gas-phase ligand exchange Cu(hfac)(cod) + AlH3 → CuH(cod) + AlH2(hfac), cod: 1,5-cyclooctadiene, hfac: hexafluoroacetylacetonate / ωB97M-V//ωB97X-D3(BJ) (remark: not checked against measurements) / reaction enthalpy ΔHr (298 K) -59.5 kJ mol⁻¹ / Gibbs free energy change for the reaction at 100 °C and 1 bar -72.5 kJ mol⁻¹ / Gibbs free energy change for the reaction at 200 °C and 1 bar -76.7 kJ mol⁻¹ / Gibbs free energy change for the reaction at 300 °C and 1 bar -81.1 kJ mol⁻¹ / Gibbs free energy change for the reaction at 400 °C and 1 bar -85.6 kJ mol⁻¹
F atom transfer from adsorbed AlCl2F to the Al-terminated NiAl(100) surface, leaving AlCl2* / rev-vdW-DF2 (remark: this method puts whole depositions too far uphill) / ΔrE for separately adsorbed species 0.13 eV